Simulation summary

When CHCCHCHCO* on Ir(100) is calculated with r2SCAN+rVV10//rev-vdW-DF2 (remark: the same calculation in rev-vdW-DF2 missed its lab check), the formation energy w.r.t. CH₄(g) + H₂O(g) + H₂(g) is 4.61 eV. When an extra oxygen atom in an interstitial position near the SiO₂/SiC(112̄0) boundary (4H polytype) (1.1 Å into the 4H-SiC from interface 2, bonded to 2 Si at charge 0, bonded to 2 Si at charge -2, Fermi level at the VBM of 4H-SiC, against O2 molecules) is calculated with r²SCAN (remark: one site in one model; the defect moves or rebonds away from this site; not checked against measurements), the E_f (q = 0) is 0.49 eV. When CHCHCH adsorbed on Al-terminated Ni2Al3(10-11) is calculated with optB88-vdW//rev-vdW-DF2 (remark: the same calculation in rev-vdW-DF2 missed its lab check), the ΔE_form (ref. CH₄(g) and H₂(g)) is 2.23 eV. When one Cl atom replacing one O atom in amorphous Ga-Zn oxide (Ga:Zn atomic ratio 5:1) (at an O site with original Ga–O bond lengths of 1.86, 1.86 and 1.95 Å, EF at the CBM, referenced to ½Cl₂ and ½O₂) is calculated with r²SCAN (remark: a learned potential made the glass; not checked against measurements; one site in one model; includes a lasting rearrangement of the glass), the E_f (q = +1) is 1.81 eV. When a-InGaZnO (In:Ga:Zn = 4:2:3) with one O atom replaced by Cl (at an O site with original In–O bond lengths of 2.10, 2.11 and 2.18 Å, EF at the CBM, referenced to ½Cl₂ and ½O₂) is calculated with HISS (remark: a learned potential made the glass; not checked against measurements; one site in one model; may include the glass's own relaxation), the E_f (q = -1) is 2.23 eV. We ran r2SCAN+rVV10//rev-vdW-DF2 on Al(CH3CH(CH2)CH3)F adsorbed on Al-terminated D023-ZrAl3(110) (remark: the same calculation in rev-vdW-DF2 missed its lab check) and found that its E_f (vs. Al(s), CH₄(g), HF(g), H₂(g)) is 0.06 eV. When an O vacancy holding one H in amorphous In-Nb oxide (In:Nb = 5:1) (mean over sites, Fermi level at the conduction band minimum, against ½O2 and ½H2) is calculated with DD-PBE0 (remark: a learned potential made the glass; not checked against measurements; single trapped electrons weren't searched, and may be lower in hybrids), the E_f (q = +1) is 3.33 eV. When interstitial H near the interface of HfO2 on GaN(0001) (1.2 Å into the GaN from interface 1, the Ga face, (0001), of GaN against HfO2, bonded to 1 N at charge +1, bonded to 1 Ga + 1 Hf at charge -1, Fermi level at the VBM of GaN, against H2 molecules) is calculated with HSE06 (remark: one site in one model; not checked against measurements), the E_f (q = +1) is -1.04 eV. We ran RPBE//rev-vdW-DF2 on C2H5 adsorbed on Al-terminated Al3Ta(110) precovered with 4.3 C2H5 per nm² (lateral cell area: 1.4 nm²) (remark: the same calculation in rev-vdW-DF2 missed its lab check on clean surfaces) and found that its ΔE_form (ref. CH₄(g) and H₂(g)) is 2.54 eV and its change in adsorbate binding energy from the clean surface (positive = weakened, negative = strengthened) is 1.04 eV. When OH adsorbed on the Si-terminated Mo₃Si(110) surface precovered with 14.8 Si atoms/nm² (lateral cell area: 1.35 nm²) is calculated with RPBE//rev-vdW-DF2 (remark: the same calculation in rev-vdW-DF2 missed its lab check on clean surfaces; the layer has a lower arrangement that the search missed), the ΔE_form (ref. H₂O(g) and H₂(g)) is -0.79 eV and the change in adsorbate binding energy from the clean surface (positive = weakened, negative = strengthened) is -0.26 eV. We ran rev-vdW-DF2 on atomic H adsorbed on Al/Ni-terminated NiAl(110) precovered with 7.5 CH3 per nm² (0.94 nm² cell) (remark: this method missed its lab check on clean surfaces; the layer rearranges into a lower form than its reference) and found that its formation energy referenced to gas-phase H₂ is -0.34 eV and its change in adsorbate binding energy from the clean surface (positive = weakened, negative = strengthened) is -0.03 eV. We ran rev-vdW-DF2 on c-C(CH₃)(O)CHCCHCH/Rh(100) (remark: this method missed its lab check) and found that its formation energy w.r.t. CH₄(g) + H₂O(g) + H₂(g) is 5.52 eV. We ran r2SCAN+rVV10//rev-vdW-DF2 on Al(CH₃)₂ adsorbed on the Br-precovered (8.6 nm⁻²), Al/Sc-terminated Al₃Sc(111) surface (lateral cell area: 1.16 nm²) (remark: the same calculation in rev-vdW-DF2 missed its lab check on clean surfaces; the layer rearranges into a higher form than its reference, and a lower one may exist; an adsorbed state may be short-lived) and found that its formation energy E_f with respect to solid aluminum and gaseous CH₄ and H₂ is 0.75 eV. When NH₂/Ru(101̄5) precovered with dmpd at a density of 1.2 nm⁻² (1.69 nm² cell, dmpd: 2,4-dimethylpentadienyl) is calculated with rev-vdW-DF2 (remark: this method missed its lab check on clean surfaces), the ΔE_form (ref. NH₃(g) and H₂(g)) is -1.09 eV. We ran HISS on S replacing O near the interface of amorphous HfO₂ on a single MoS₂ layer (1.4 Å into the amorphous HfO2 from interface 2, at a site bonded to 3 Hf, Fermi level at the VBM of monolayer MoS2, against orthorhombic S8 and O2 molecules) (remark: one site in one model; a nearby site is lower; a lower state of another sort isn't counted; includes a wider rearrangement of the stack; not checked against measurements) and found that its E_f (q = +3) is -1.72 eV. When a vacant Al site near the interface of SiO₂ on both polar faces of Al₀.₂₅Ga₀.₇₅N (3.9 Å into the Al0.25Ga0.75N from interface 2, the N face, (000-1), of Al0.25Ga0.75N against SiO2, at a site bonded to 4 N, Fermi level at the VBM of Al0.25Ga0.75N, against fcc Al) is calculated with r²SCAN (remark: one site in one model; not converged with the cell's size; an unsure charge correction; not checked against measurements), the E_f (q = -3) is 13.28 eV. When interstitial O near the Si(001)/HfO₂ interface (0.7 Å into the Si from interface 1, the upper (001) face of Si against HfO2, bonded to 2 Si at charge 0, bonded to 1 Hf + 2 Si at charge -2, Fermi level at the VBM of Si, against O2 molecules) is calculated with HSE06 (remark: one site in one model; not checked against measurements), the E_f (q = 0) is -4.00 eV and the E_f (q = -2) is -1.01 eV. When interstitial-type O defect near the interface of an orthorhombic Hf₀.₅Zr₀.₅O₂(100) layer on non-crystalline Al₂O₃ (2.4 Å into the amorphous Al2O3 from interface 1, bonded to 4 Al at charge 0, bonded to 3 Al at charge -2, Fermi level at the VBM of orthorhombic Hf0.5Zr0.5O2, against O2 molecules) is calculated with r²SCAN (remark: one site in one model; not converged with the cell's size; not checked against measurements), the E_f (q = -1) is 2.58 eV and the E_f (q = -2) is 4.12 eV. We ran rev-vdW-DF2 on AlCl₂ adsorbed on the F-precovered (11.7 nm⁻²), Al/Ir-terminated IrAl(110) surface (lateral cell area: 1.02 nm²) (remark: this method missed its lab check on clean surfaces; the surface itself rearranges; an adsorbed state may be short-lived; the layer has a lower arrangement that the search missed; may include a further rebuilding of the surface) and found that its formation energy E_f with respect to solid aluminum and gaseous HCl and H₂ is -4.92 eV. When an extra hydrogen atom in an interstitial position near the boundary between Al₂O₃ (amorphous) and WSe₂ (monolayer) (0.4 Å into the monolayer WSe2 from interface 2, bonded to 1 O at charge +1, bonded to 1 Al at charge -1, Fermi level at the VBM of monolayer WSe2, against H2 molecules) is calculated with HSE06+D3(BJ) (remark: one site in one model; includes a wider rearrangement of the stack; not converged with the cell's size; not checked against measurements), the E_f (q = -1) is 1.91 eV. We ran HSE06 (relaxed in HSE06) on amorphous indium gallium zinc oxide (In:Ga:Zn = 2:1:1 in atomic ratio) with interstitial oxygen (where, in charge state 0, a peroxide bond joins an O lying 2.01 Å from Ga and 2.18 Å from In to an O lying 2.20, 2.21 and 2.60 Å from three In atoms, EF at the conduction band bottom, referenced to half the energy of O₂) (remark: a learned potential made the glass; not checked against measurements, and a related check on crystals missed; one site in one model; includes a lasting rearrangement of the glass) and found that its E_f (q = -2) is -0.74 eV. When CH3CH2CH2CH2 adsorbed on Si-terminated TiSi(210) (axes b < c < a) is calculated with optB88-vdW//rev-vdW-DF2 (remark: the same calculation in rev-vdW-DF2 missed its lab check), the ΔE_form (ref. CH₄(g) and H₂(g)) is 2.07 eV. When atomic H adsorbed on Al-terminated θ-CuAl2(001) precovered with 10.9 H per nm² (1.83 nm² cell) is calculated with RPBE//rev-vdW-DF2 (remark: the same calculation in rev-vdW-DF2 missed its lab check on clean surfaces), the formation energy referenced to gas-phase H₂ is 0.27 eV. We ran r2SCAN+rVV10//rev-vdW-DF2 on Ni(CH3CH(CH2)NC(CH3)NCH(CH3)CH3)(iPr-amd) adsorbed on Ni/Si-terminated NiSi(010) (axes b < a < c) (iPr-amd: N,N'-diisopropylacetamidinate) (remark: the same calculation in rev-vdW-DF2 missed its lab check; the surface itself rearranges; some starts fell apart, so it may be short-lived) and found that its E_f (vs. Ni(s), CH₄(g), NH₃(g), H₂(g)) is 11.59 eV. We ran HISS on interstitial O near the interface of amorphous Al2O3 on amorphous SiO2 (0.9 Å into the amorphous Al2O3 from interface 2, bonded to 4 Al at charge +2, bonded to 4 Al at charge -2, Fermi level at the VBM of amorphous Al2O3, against O2 molecules) (remark: one site in one model; the defect moves or rebonds away from this site; an unsure charge correction; not checked against measurements) and found that its E_f (q = +2) is -0.81 eV. We ran RPBE//rev-vdW-DF2 on CH₂CHCH₂ adsorbed on silicon-terminated IrSi(011) (lattice axes b < a < c) with a precoverage of 5.1 Cl per nm² (lateral cell area: 1.57 nm²) (remark: the same calculation in rev-vdW-DF2 missed its lab check on clean surfaces) and found that its ΔE_form (ref. CH₄(g) and H₂(g)) is 4.29 eV and its change in adsorbate binding energy from the clean surface (positive = weakened, negative = strengthened) is 1.37 eV. We ran r²SCAN on interstitial O in amorphous In-Ga oxide (In:Ga = 3:1) (at a site where it rests at charge 0 as a peroxide ion, with O bonded to Ga at 2.04 Å, In at 2.14 Å, and O bonded to In at 2.16 Å, In at 2.32 Å, In at 2.40 Å, Fermi level at the conduction band minimum, against ½O2) (remark: a learned potential made the glass; not checked against measurements, and a related check on crystals missed; a single hole may be bound too weakly; one site in one model; includes a lasting rearrangement of the glass) and found that its E_f (q = -1) is 0.66 eV. We ran r2SCAN+rVV10//rev-vdW-DF2 on AlH2Cp adsorbed on Al/Cu-terminated η2-CuAl(001) (axes b < c < a) (remark: the same calculation in rev-vdW-DF2 missed its lab check) and found that its formation energy (against AlH2Cp(g)) is -2.39 eV and its formation energy E_f with respect to solid aluminum and gaseous CH₄ and H₂ is 5.02 eV. We ran optB88-vdW//rev-vdW-DF2 on (CH₃)₃CN-precovered Mo(110) (2.9 (CH₃)₃CN per nm²) with adsorbed COOH (lateral cell area: 1.75 nm²) (remark: the same calculation in rev-vdW-DF2 missed its lab check on clean surfaces) and found that its formation energy w.r.t. H₂O(g) + CH₄(g) + H₂(g) is 0.65 eV. We ran DD-PBE0 on an interstitial O2 molecule in amorphous In-Zn oxide (In:Zn = 1:1) (at a site beside a void where it rests at charge 0 as a triplet O2 molecule, with O bonded to no metal, and O bonded to In at 2.41 Å, In at 2.62 Å, Fermi level at the conduction band minimum, against O2 gas) (remark: a learned potential made the glass; not checked against measurements, and a related check on crystals missed; without dispersion; one site in one model) and found that its E_f (q = 0) is 1.40 eV, its E_f (q = -1) is 0.26 eV and its E_f (q = -2) is 0.01 eV. We ran r2SCAN+rVV10//rev-vdW-DF2 on SiH₃ on CH₃-covered, Si-terminated TaSi₂(101̄2) (CH₃ coverage 7.9 nm⁻²) (lateral cell area: 1.53 nm²) (remark: the same calculation in rev-vdW-DF2 missed its lab check on clean surfaces; the surface itself rearranges; the layer has a lower arrangement that the search missed) and found that its ΔE_form (ref. SiH₄(g) and H₂(g)) is -0.61 eV and its change in adsorbate binding energy from the clean surface (positive = weakened, negative = strengthened) is 0.37 eV. When interstitial O near the interface of amorphous SiO₂ on amorphous InGaZnO₄ (model 2) (4.0 Å into the amorphous InGaZnO4 from interface 2, bonded to 2 In + 1 Zn at charge +1, bonded to 2 In + 1 Zn at charge -2, Fermi level at the VBM of amorphous InGaZnO4, against O2 molecules) is calculated with HISS (remark: one site in one model; the defect moves or rebonds away from this site; not converged with the cell's size; not checked against measurements), the E_f (q = -2) is 5.26 eV.